{"compound": "monoclinic Sn12Ge11SeO48", "space_group": "P2/m", "method": "B3LYP", "calculated band gap [eV]": 2.52}
{"compound": "trigonal PrAg3Se3", "space_group": "P-31m", "method": "HSE06 hybrid DFT", "remark": "4f levels left out", "calculated minimum vertical gap between the valence and conduction bands [eV]": 1.60, "calculated band gap with SOC [eV]": 1.49}
{"compound": "cubic TbCu4Cd", "space_group": "F-43m", "system": "(111) surface plane", "method": "r2SCAN meta-GGA", "surface energy σ [J/m^2]": 1.48}
{"compound": "monoclinic Ca4GeI4", "space_group": "C2/m", "method": "HSE06 hybrid DFT", "calculated band gap [eV]": 1.11}
{"compound": "Ag21Cd3Si7BO32", "space_group": "R3", "method": "r2SCAN meta-GGA", "formation enthalpy [eV atom⁻¹]": -1.26}
{"compound": "Ir3Pt5P3", "space_group": "R3m", "method": "r2SCAN meta-GGA", "elastic shear modulus [GPa]": 71, "tensile modulus [GPa]": 194}
{"compound": "LiCaAlN2", "space_group": "P2/m", "method": "HSEsol", "calculated band gap [eV]": 2.66}
{"compound": "orthorhombic Ra2PdHO2", "space_group": "Immm", "method": "r²SCAN+rVV10", "bulk modulus [GPa]": 81}
{"compound": "orthorhombic Ti5C4N", "space_group": "Cmcm", "system": "(010) surface plane", "method": "the study of adsorption in BEEF-vdW (on RPBE's structures)", "BEEF-vdW ensemble spread of the H* binding energy [eV]": 0.10}
{"compound": "orthorhombic Cs2PaO3", "space_group": "Cmcm", "method": "r²SCAN+rVV10", "largest site-resolved magnetic moment [Bohr magnetons]": 0.37, "magnetisation μ_0M [T]": 0.00, "energetic preference for ferromagnetism over the lowest-lying alternative ordering [meV per magnetic atom]": -12}
{"compound": "α-Sr2GeN2", "method": "r2SCAN meta-GGA", "mass density [g cm⁻³]": 4.91, "formation energy with respect to competing phases [meV per atom]": -12, "cohesive energy per atom [eV atom⁻¹]": 4.23}
{"compound": "cubic Bi2MgS4", "space_group": "Fd-3m", "method": "HSE06 hybrid DFT", "calculated minimum vertical gap between the valence and conduction bands [eV]": 2.86, "mass density [g cm⁻³]": 5.20, "formation energy with respect to competing phases [meV per atom]": 59}
{"compound": "orthorhombic Ni5Pt3", "space_group": "Immm", "method": "r2SCAN meta-GGA", "V/N [Å^3/atom]": 12.5}
{"compound": "Ag23SnTcSb7O32", "space_group": "C2", "method": "r2SCAN meta-GGA", "formation enthalpy [eV atom⁻¹]": -0.79}
{"compound": "Sb2O5", "space_group": "C2/c", "method": "r2SCAN meta-GGA", "elastic shear modulus [GPa]": 89, "tensile modulus [GPa]": 224}
{"compound": "monoclinic PdIn2O4", "space_group": "P21/c", "method": "r²SCAN+rVV10", "mass density [g cm⁻³]": 7.71, "formation energy with respect to competing phases [meV per atom]": 69}